Simulation summary

compound & symmetry & method & result \\
\hline
Cs4HBrCl2 & P2/m & r²SCAN+rVV10 & distance between the nearest cesium and hydrogen atoms 3.36 Å; distance between the nearest cesium and chlorine atoms 3.40 Å; distance between the nearest cesium and bromine atoms 3.51 Å \\
ZrWIr6 & P-6m2 & r2SCAN & compression modulus 331 GPa \\
Mn4AlGe & Pmc21 & r2SCAN & average Bader volume of Mn 13.6 Å3; average Bader volume of Al 11.6 Å3; average Bader volume of Ge 18.9 Å3 \\
PaPdPN & P4/nmm & r2SCAN & phosphorus 3p occupation number per atom 3.5; band center ε_3p − E_F of occupied P states -3.79 eV; nitrogen 2p occupation number per atom 3.6; band center ε_2p − E_F of occupied N states -3.80 eV \\
Li3SbO3 & I-43m & r2SCAN & distance between the nearest lithium and oxygen atoms 1.90 Å; distance between the nearest antimony and oxygen atoms 1.94 Å \\
La3ZnAlSe7 & P63 & HSE06 & calculated minimum direct band gap 2.89 eV; bandgap calculated with spin–orbit coupling (SOC) 2.54 eV; calculated smallest direct gap including spin–orbit coupling (SOC) 2.73 eV \\
ZrNb2Rh5 & Pbam & r2SCAN & Zr 4d contribution to N(E_F) in states per eV per Zr atom 0.87; Nb 4d contribution to N(E_F) in states per eV per Nb atom 0.85; Rh 4d contribution to N(E_F) in states per eV per Rh atom 0.47 \\
K2RhS2 & Immm & r2SCAN & electron DOS effective mass 2.2 m0; CB effective density of states at 300 K 8.2e+19 per cm³; energy of the next same-spin conduction band above the lowest conduction band 0.16 eV; m_h 2.3 m0; hole DOS effective mass 9.4 m0; N_V (300 K) 7.2e+20 per cm³ \\
CsYTe2 & R-3m & HSE06 & calculated bandgap 1.95 eV \\
Pt12ZnSn3 & P4/mmm & r2SCAN & average imaginary part of the interband relative permittivity (800–2500 nm) 30 \\
Sc4NiRh2Ag & R-3m & r2SCAN & reflectance at 450 nm 32 %; reflectance at 550 nm 36 %; reflectance at 633 nm 51 %; reflectance at 650 nm 53 % \\
NdMgNi4 & F-43m & r2SCAN & stiffness matrix element C11 186 GPa; stiffness matrix element C12 95.8 GPa; stiffness matrix element C44 62.5 GPa \\
Li3MnU2Se6 & C2/m & r2SCAN & electric field gradient (EFG) V_zz at manganese nuclei 0.26 ×10²¹ V/m²; manganese electric field gradient (EFG) asymmetry parameter 0.22; Mn quadrupolar coupling constant C_Q (absolute value) 2.09 MHz; max. NQR freq. (Mn) 0.622 MHz \\
Sc4Mo2Si3C3 & C2/c & r2SCAN & E_form -0.66 eV atom⁻¹ \\
La2(CN2)NBr & Cmmm & r2SCAN & electric field gradient (EFG) V_zz at carbon nuclei -3.99 ×10²¹ V/m²; carbon electric field gradient (EFG) asymmetry parameter 0.04; electric field gradient (EFG) V_zz at bromine nuclei 2.19 ×10²¹ V/m²; bromine electric field gradient (EFG) asymmetry parameter 0.06; Br quadrupolar coupling constant C_Q (absolute value) 16.4 MHz; max. NQR freq. (Br) 8.19 MHz \\
Ba10YBi9O30 & P-1 & r2SCAN & average net Bader charge per Ba atom 1.60 e; average net Bader charge per Y atom 2.22 e; average net Bader charge per Bi atom 2.29 e; average net Bader charge per O atom -1.29 e \\
ZrPd3In2 & P4/mmm & r2SCAN & In quadrupolar coupling constant C_Q (absolute value) 170 MHz; max. NQR freq. (In) 28.4 MHz \\
LiCu3MnS4 & P-43m & r²SCAN + SOC & spin-only saturation magnetization μ₀M_s 0.22 T \\
MnTi3Sn2(PO4)6 & R3 & r²SCAN+U & on-site magnetic moment m_Mn 4.18 μB \\
V12PtSi3 & Pmmm & r2SCAN & average Bader volume of V 11.1 Å3; average Bader volume of Pt 21.7 Å3; average Bader volume of Si 17.8 Å3 \\
Y4GeTe3 & Cmmm & r²SCAN+rVV10 & reflection dip wavelength λ_dip 430 nm; R_min at the reflectivity dip 26 % \\
Th9PaO20 & P-1 & r2SCAN & protactinium 5f occupation number per atom 1.7; occupied Pa 5f band centre relative to the VBM -2.44 eV; oxygen 2p occupation number per atom 4.7; occupied O 2p band centre relative to the VBM -5.46 eV \\
Hf6ZnSn2 & P-62m & r2SCAN & ε_2^inter(3 eV) 10; ε_2^inter(5 eV) 10 \\
ordered Mg0.5Zn0.5Te & Pmn21 & r²SCAN+rVV10 & electron effective mass m_e* along the a direction 0.15 m0; electron effective mass along b 0.26 m0; electron mass parallel to the c-axis 0.34 m0 \\